Calculated properties

Task: estimate the DFT-r2SCAN result for boundary diffusion of C in hcp Ru along the (11-21)[1-100] symmetric tilt boundary (remark: this method missed its lab check).
Answer: Q along [1-100] (formation + migration) 1.09 eV, Q along [11-2-6] (formation + migration) 1.09 eV, activation energy in the easiest direction minus the bulk value -0.37 eV and ΔQ + E_seg for the direction of lowest activation energy, with ΔQ = Qgb − Q_bulk -0.70 eV

Q: What does RPBE give for B diffusion along the Σ7(321)[-111] STGB in fcc Ir (remark: the same calculation in r2SCAN missed its lab check)?
A: The Q along [-111] (formation + migration) is 0.87 eV, the Q along [1-45] (formation + migration) is 1.69 eV, the activation energy in the easiest direction minus the bulk value is -1.39 eV and the ΔQ + E_seg for the direction of lowest activation energy, with ΔQ = Qgb − Q_bulk is -2.88 eV.

Task: estimate the DFT-r2SCAN result for Te diffusion along the Σ5(310)[001] STGB in fcc Rh (remark: this method missed its lab check; may depend on the cell's width).
Answer: Q along [001] (formation + migration) 1.70 eV, activation energy in the easiest direction minus the bulk value -1.44 eV and ΔQ + E_seg for the direction of lowest activation energy, with ΔQ = Qgb − Q_bulk -2.49 eV